First-principles data

At the DFT-HSE06 level, Gd4Ba3O9 in R3, #146 shows an electronic part of the relative permittivity (εel) of 3.76, an index of refraction (n) of 1.94, a Δn of 0.016, a reflectivity below the band gap of 0.102 and an electronic polarizability of 32.4 Å³ per formula unit.
In the lab, MgS (Fm-3m) shows a refractive index of 2.271 (at 589 nm, 298 K). In the lab, MgS (rock-salt, Fm-3m) shows an electronic permittivity of 5.11. According to DFT-r2SCAN, B4 magnesium monosulfide has an electronic part of the relative permittivity (εel) of 3.76, a lattice contribution to the permittivity ε_latt of 2.57, an index of refraction (n) of 1.94, a Δn of 0.022, a reflectivity below the band gap of 0.102 and an electronic polarizability of 5.19 Å³ per formula unit.
At the DFT-r2SCAN level, WLiNa3O5 in P-1, #2 shows an electronic part of the relative permittivity (εel) of 3.21, a lattice contribution to the permittivity ε_latt of 7.41, an index of refraction (n) of 1.79, a Δn of 0.085, a reflectivity below the band gap of 0.080 and an electronic polarizability of 11.5 Å³ per formula unit.
At the DFT-r2SCAN level, Ag5PO4Se in P4/nmm, #129 shows an electronic part of the relative permittivity (εel) of 6.21, a lattice contribution to the permittivity ε_latt of 7.34, an index of refraction (n) of 2.49, a Δn of 0.224, a reflectivity below the band gap of 0.183 and an electronic polarizability of 26.1 Å³ per formula unit.
At the r²SCAN and r²SCAN+rVV10 level, Ga2BaSe4 in I422, #97 shows an electronic part of the relative permittivity (εel) of 5.56, a lattice contribution to the permittivity ε_latt of 4.03, an index of refraction (n) of 2.36, a Δn of 0.269, a reflectivity below the band gap of 0.164 and an electronic polarizability of 28.7 Å³ per formula unit.
According to r²SCAN and r²SCAN+rVV10, InNaK2As2 in Ibam, #72 has an electronic part of the relative permittivity (εel) of 6.56, a lattice contribution to the permittivity ε_latt of 5.18, an index of refraction (n) of 2.56, a Δn of 0.428, a reflectivity below the band gap of 0.192 and an electronic polarizability of 26.7 Å³ per formula unit.
At the DFT-HSE06 level, caesium hexafluorogermanate in Fm-3m, #225 shows an electronic part of the relative permittivity (εel) of 1.98, an index of refraction (n) of 1.41, a Δn of 0.000, a reflectivity below the band gap of 0.029 and an electronic polarizability of 10.7 Å³ per formula unit.
According to DFT-r2SCAN, In2MgGeO6 in R3, #146 has an electronic part of the relative permittivity (εel) of 3.97, a lattice contribution to the permittivity ε_latt of 7.96, an index of refraction (n) of 1.99, a Δn of 0.055, a reflectivity below the band gap of 0.110 and an electronic polarizability of 13.1 Å³ per formula unit.
According to DFT-r2SCAN, tetragonal strontium magnesium tungstate has an electronic part of the relative permittivity (εel) of 4.05, a lattice contribution to the permittivity ε_latt of 16.9, an index of refraction (n) of 2.01, a Δn of 0.011, a reflectivity below the band gap of 0.113 and an electronic polarizability of 14.9 Å³ per formula unit.
At the DFT-HSE06 level, YMnF5 in C2/c shows an electronic part of the relative permittivity (εel) of 2.10, an index of refraction (n) of 1.45, a Δn of 0.017, a reflectivity below the band gap of 0.034 and an electronic polarizability of 6.96 Å³ per formula unit.
In the lab, SnO (P4/nmm) shows a refractive index of 2.78 (at 589 nm). At the DFT-HSE06 level, tin(II) oxide in Pca21, #29 shows an electronic part of the relative permittivity (εel) of 5.99, an index of refraction (n) of 2.45, a Δn of 0.042, a reflectivity below the band gap of 0.176 and an electronic polarizability of 5.67 Å³ per formula unit.
In experiments on Gd2Ge2O7 (phase not stated), the refractive index is 1.922. At the r²SCAN and HSE06 level, gadolinium digermanate in P41212, #92 shows an electronic part of the relative permittivity (εel) of 3.41, a lattice contribution to the permittivity ε_latt of 7.75, an index of refraction (n) of 1.85, a Δn of 0.015, a reflectivity below the band gap of 0.088 and an electronic polarizability of 15.8 Å³ per formula unit.